First-principles data

When CaInAlF6 [P312, no. 149] is calculated with PET-MAD-S 1.6 (machine-learned potential), the shear modulus (VRH average) is 7.96 GPa, the modulus of elasticity (Hill average) is 22.28 GPa, the elastic constant C11 is 70.26 GPa, the elastic constant C12 is 58.29 GPa, the elastic constant C13 is 24.82 GPa and the elastic constant C33 is 32.03 GPa.
We ran PET-OMat-S (machine-learned potential) on Ag2CoSnS4 [I-4, no. 82] and found that its shear modulus (VRH average) is 19.47 GPa, its modulus of elasticity (Hill average) is 52.88 GPa, its largest normal-mode wavenumber at the simulation cell's Brillouin-zone center is 327.5 cm⁻¹, its ν (Hill average) is 0.358, its polycrystalline longitudinal sound velocity is 4.314 km/s and its transverse elastic wave velocity in the polycrystal is 2.029 km/s.
We ran r2SCAN meta-GGA on PuCo2 [Fd-3m, no. 227] (remark: doubtful: the cell is unstable against strain in DFT) and found that its shear modulus (VRH average) is 32.96 GPa, its modulus of elasticity (Hill average) is 91.47 GPa, its elastic constant C11 is 169.2 GPa, its elastic constant C12 is 118.5 GPa, its elastic constant C44 is 39.27 GPa and its ν (Hill average) is 0.387.
Experimentally, GaAs (F-43m) has a shear modulus of 48.7 GPa, a Young's modulus of 116 GPa and a Poisson's ratio of 0.25. We ran GFN1-xTB (tight binding) on B1 GaAs and found that its shear modulus (VRH average) is 19.92 GPa, its modulus of elasticity (Hill average) is 54.42 GPa, its elastic constant C11 is 113.9 GPa, its elastic constant C12 is 44.70 GPa, its elastic constant C44 is 13.52 GPa and its ν (Hill average) is 0.366.